TaW4Sb4 (I4/m) / r²SCAN / shear modulus of elasticity 68.4 GPa / Young's modulus of elasticity 175 GPa
GaZnGd (P6_3/mmc) / r²SCAN / shear modulus of elasticity 54.6 GPa / Young's modulus of elasticity 132 GPa